{"formula": "interstitial H atom near the interface of Al2O3 with GaN(0001)", "case": "in GaN, 5.1 Å from interface 2 on its N face (000-1) facing Al2O3, relaxed with 1 N bond(s) at charge +1 and 3 Ga bond(s) at charge -1", "xc": "DFT-r2SCAN", "remark": "one site in one model; the same calculation in HSE06 missed its lab check", "transition level above valence band of GaN (+1/-1) [eV]": 2.32}